{"compound": "FeB2O4", "space_group": "C2/c", "method": "optPBE-vdW", "remark": "not the ground state", "calculated gap between filled and empty levels [eV]": 0.047}
{"compound": "NiPtMo6", "space_group": "P4/mmm", "system": "vanadium substituting for molybdenum (next to 8 Mo and 4 Ni), substituted fraction x = 1/24", "method": "PBEsol", "substitution energy [eV]": -0.03}
{"compound": "CdCu2GeTe4", "space_group": "I-42m", "system": "calcium substituting for cadmium, substituted fraction x = 1/4", "method": "r²SCAN+rVV10", "remark": "doubtful", "calculated widest gap near the Fermi level [eV]": 0.240}
{"compound": "U2AsN2", "space_group": "P-3m1", "system": "silicon substituting for arsenic, doped with 16.7% silicon", "method": "PBEsol", "lattice constant a [Å]": 3.773, "lattice constant c [Å]": 6.636, "mean distance from the doped site to its 6 nearest neighbours [Å]": 2.890, "change in volume per atom [%]": -0.305}
{"compound": "CdCaBaPAs", "space_group": "Cmc2_1", "system": "(100) facet, d_slab = 6.5 Å", "method": "PET-OMAD-S (machine-learned potential)", "surface energy [J/m2]": 0.86}
{"compound": "AuPdTi", "space_group": "I4mm", "method": "HSE06", "calculated band gap [eV]": 0.00}
{"compound": "Mn2CoSb", "space_group": "F-43m", "system": "(110) surface, 6.3 Å film", "method": "PBEsol", "remark": "doubtful", "density of states within about 0.2 eV of the Fermi level [states/eV per atom]": 1.145, "spin polarisation near the Fermi level [%]": -15.34, "largest spin moment on one atom [μB]": 3.268}
{"compound": "HfBaS3", "space_group": "Cmcm", "system": "neutral hafnium interstitial, periodic cell with 30 atoms", "method": "HSEsol+SOC", "calculated widest gap near the Fermi level [eV]": 1.086, "calculated gap between filled and empty levels [eV]": 0.050}